Formula  Symmetry  System  Functional  Result
HfO2: the (−111) surface of monoclinic HfO2 with 1 N, 1 O and 2 H added, structure 86dee6  -  -  Ours   (PBEsol)  energy change from the start -4.85 eV
BaCe2Rh6  R-3m  -  PBE  formation enthalpy -0.51 eV per atom
1T-tin disulfide  -  -  rev-vdW-DF2  magnetic moment 0.00 μ_B/atom
TlBeF5  I-4  -  r²SCAN+rVV10  mean atomic volume 12.6 Å3/atom
ThCuAs2  P4/nmm  -  r2SCAN  mean atomic volume 20.2 Å3/atom
CsLaO2  P-3m1  -  r2SCAN  density ρ 5.59 g/cm3; energy relative to competing phases 95 meV atom⁻¹; cohesive energy (E_coh) 5.28 eV per atom
NdThP3Se  P2/m  -  r2SCAN  formation enthalpy -1.48 eV per atom
Ti4MoSiSb2  I4/mcm  (110) surface  r2SCAN  surface energy σ 1.65 J/m²
Ac2PbTe  R-3m  -  r2SCAN  formation enthalpy -1.35 eV per atom
Au3Bi5Sb  P31m  (0001) surface  RPBE  ΔE_O (RPBE) 1.20 eV; OH adsorption energy (RPBE) 0.42 eV; RPBE adsorption energy of O relative to that of OH 0.77 eV
KVO2(SeO3)  P21/c  -  r2SCAN  formation enthalpy -1.86 eV per atom
BCl3 in a process run at 200 °C  -  -  PySCF (B3LYP, small basis)  transition-state energy on oxide 0.41 eV; reaction energy on oxide -0.56 eV; log₁₀ of the saturation dose for coating the hole, in Pa·s 3.24